H interstitial defect in a low-density amorphous InGaZnO4 network (5.53 g cm⁻³), 168-atom sample no. 1 | r²SCAN + transition-state theory (remark: a learned potential made the glass; the activation energy is too high, to judge by measurements) | log10 D_eff [cm²/s] (T = 100 °C, EF = CBM, trapping at q = -1) -16.5 | log10 D_eff [cm²/s] (T = 200 °C, EF = CBM, trapping at q = -1) -13.3 | log10 D_eff [cm²/s] (T = 300 °C, EF = CBM, trapping at q = -1) -11.2 | log10 D_eff [cm²/s] (T = 400 °C, EF = CBM, trapping at q = -1) -9.8